Calculated properties

crystal & system & theory & remark & migration barrier of the pair of substitutional Mn and a vacancy on Cu sites (along [-101]) [eV] & migration barrier of the pair of substitutional Mn and a vacancy on Cu sites (along [1-21]) [eV] \\
\hline
Mn diffusion along the coincidence interface of Cu(111) with O-terminated α-Al2O3(0001) & coincidence-site match of 13:4 surface cells, θ = 13.9°, Al2O3 strain -4.2%, -4.2% & DFT (PBEsol) & the same calculation in r2SCAN missed its lab check; an idealized interface; metastable, as the host can rebuild around the defect & 1.14 & 1.14 \\